| Formula | Symmetry | Case | Functional | Remark | Result |
|---|---|---|---|---|---|
| the gas-phase dissociative electron attachment e⁻ + RhCp(CO) → RhCp⁻ + CO | - | - | B2GP-PLYP-D3(BJ)//ωB97X-D3(BJ) | not checked against measurements; a ground state's spin is unsure | thermochemical threshold energy at 0 K 1.66 eV |
| hydroxylated monoclinic ZrO₂(1̄11) with 4.5 bridging OH nm⁻² | - | MoO2Cl2 adsorbed, 1.33 nm² cell, gas at 10 Pa | transition-state theory on r2SCAN+rVV10 | not checked against measurements; includes a rearrangement of the surface | log10 of the equilibrium fractional coverage by the intact molecule, ignoring reactions (250 °C) 0.0 |
| a-InGaZnO (In:Ga:Zn = 3:1:1) | - | O atom (neighbours Ga at 1.90 Å (which has 4 O), In at 2.27 Å (6 O), In at 2.37 Å (4 O), In at 2.40 Å (5 O); 3.03 Å from the defect) at an O vacancy (charge +1; the missing O was bonded to 3 In and 1 Ga; nearest metals In at 1.9 Å, Ga at 2.0 Å, In at 2.7 Å, In at 2.7 Å and In at 3.6 Å) | HSE06 on r2SCAN geometries | a learned potential made the glass; this form is never the stable one in HSE06 | net s spin on the atom (in its PAW sphere) 0.007 electrons; net p spin on the atom (in its PAW sphere) 0.057 electrons |
| interfacial Ta in the Cu(111)/N-TaN(0001) coincidence interface (N-terminated TaN, WC structure type) | - | one solute atom per 0.66 nm², matched at 4:3 surface cells, rotated by 30°, TaN strained by -0.6% and -0.6% | r2SCAN | this method missed its lab check; an idealized interface, with no sites tried inside the TaN; the two sides sheared, so it depends on the coverage; the fracture surfaces are metastable | Rice-Wang change in the work of separation per solute atom (negative if embrittling) (solute on the TaN fracture surface) -0.44 eV; change in the work of separation per area (solute on the TaN fracture surface) -0.11 J/m² |
| Zn/Zr co-substituted GaN in the layered hexagonal phase, kept flat, with cation-site fractions of 8.33% and 8.33%, respectively | - | stress-free, one quasi-random Ga40Zn4Zr4N48 cell | r2SCAN+rVV10 | - | mean Bader charge of Ga 1.69 e; mean Bader charge of Zn 1.13 e; mean Bader charge of Zr 2.33 e; mean Bader charge of N -1.70 e |
| AlN(101̄0) fully covered by NH₂ on the top Al sites and H on the top N sites, one per site | - | reaction N-AlEt2* + N2H4 → N-AlEt(NHNH2)* + C2H6 (co-reactant's ligand exchange; following N-H* + AlEt3 → N-AlEt2* + C2H6; the grafted Al is bonded to one N and one NH2 of the surface), 0.93 nm² cell | rev-vdW-DF2//r2SCAN+rVV10 | not checked against measurements | adsorption energy before reaction (negative if bound) -0.49 eV; reaction energy (from the separated reactants to the separated products) -1.01 eV; reaction energy (from the separated reactants to the separated products, at the best site found) -1.25 eV; reaction energy (from the separated reactants to the adsorbed products, before desorption) -1.16 eV; desorption energy of the gaseous product 0.15 eV |
| freestanding monolayer h-BN with Br substituted at the N site | - | - | dielectric-dependent range-separated hybrid r2SCAN | such values missed their lab check | transition level above valence band (+2/+1) 0.79 eV; transition level relative to the vacuum level (+2/+1) -7.06 eV; transition level above valence band (+1/0) 1.46 eV; transition level relative to the vacuum level (+1/0) -6.38 eV; transition level above valence band (0/-1) 6.62 eV; transition level relative to the vacuum level (0/-1) -1.23 eV |
| gas-phase reaction Si(CH3)3(N(CH3)2) + C6H5OH → Si(CH3)3(OC6H5) + HN(CH3)2 | - | second reactant: a molecular model of a phenolic hydroxyl; surface modeled: an oxidised carbon mask, or a resist | transition-state theory with Eckart tunneling on ωB97M-V//ωB97X-D3(BJ) | not checked against measurements; part of the path wasn't followed, so the barrier may be higher | log10 of the rate constant in cm³ molecule⁻¹ s⁻¹ (100 °C, high-pressure limit) -23.2; log10 of the rate constant in cm³ molecule⁻¹ s⁻¹ (200 °C, high-pressure limit) -21.8; log10 of the rate constant in cm³ molecule⁻¹ s⁻¹ (300 °C, high-pressure limit) -20.9; log10 of the rate constant in cm³ molecule⁻¹ s⁻¹ (400 °C, high-pressure limit) -20.2 |
| gaseous GaHF | - | name: fluorohydridogallium | ωB97M-V//ωB97X-D3(BJ) | not checked against measurements | vertical ionization energy 9.03 eV; adiabatic ionization energy 7.91 eV; vertical electron affinity 1.34 eV; adiabatic electron affinity 1.74 eV; anion vertical detachment energy 2.00 eV |
| a-Nb₂O₅ | - | one Ne atom | r2SCAN on r2SCAN+rVV10 geometries | not checked against measurements; a learned potential made the glass | solution energy at the lowest site (from the free gas, negative if bound, median over 5 cells) -0.03 eV |
| HfZrO4 | Pc | vacancy of O next to interstitial H, an ordered alloy, in its lowest form at each charge | HSE06 | the supercell may bias an open shell's anisotropy; its two charges lie on unlike sites or axes; a charge isn't stable at this strain; not checked against measurements | transition level above the valence band top at +2% biaxial strain in the (001) plane (-1/-2) 5.441 eV |
| dangling bond on a Ga atom back-bonded to two As and one O, near the interface between Al₂O₃ and GaAs(001) terminated by Ga | - | 0.8 Å into the GaAs from interface 1, the upper cation-terminated (001) face of GaAs against Al2O3, total charge +1, reaction: Ga-H → bare Ga + H in a nearby bond | HISS | one path at one site in one model; the bonds that change differ from those named; not checked against measurements | energy of the transition state relative to the neutral passivated site alone and a hole at the valence edge of GaAs 1.25 eV |
| CaNi4B | P6/mmm | r2SCAN structure | HSE06 | - | mean Fermi velocity 5.18 ×10⁵ m/s |
| clean CoSi₂(111) surface with Si–Co–Si trilayer termination | - | C atom (bonded to H and 2 C, and to Si of the surface; one of 2 alike) of intact adsorbed CpH, coverage 0.91 per nm² | r2SCAN ΔSCF on r2SCAN+rVV10 geometries | its lab check passed, but had no case like this | core-level C 1s binding energy (from the Fermi level, calibrated to one measured line) 283.74 eV |
| SiH3Cl adsorbed on fluorinated α-Al2O3(0001), with 15.3 bridging F per nm² | - | coverage 0.73 per nm², intact | RPBE-D3//r2SCAN+rVV10 | not checked against measurements | adsorption energy (negative if bound) -0.25 eV |
| gas-phase dissociative electron attachment e⁻ + MgCp(NHMe) → MgCp⁻ + NHMe | - | - | PBE0-D3(BJ)//ωB97X-D3(BJ) | not checked against measurements | thermochemical threshold energy at 0 K 2.04 eV |